DFT results

1. one Li atom on free-standing pristine monolayer 1H-MoS₂, at 2% biaxial tension: r2SCAN+rVV10 (remark: not checked against measurements; the saddle is unconfirmed; assumes that the spin changes freely) trans-sheet penetration energy barrier measured from the as-landed position 3.84 eV
2. gas-phase dipolar dissociation GaCl₂(NC₄H₈) + e⁻ → GaCl₂⁻ + NC₄H₈⁺ (rearranged) + e⁻, ligand: pyrrolidino: r2SCAN-D4//ωB97X-D3(BJ) (remark: not checked against measurements) thermodynamic threshold (T = 0 K) 5.28 eV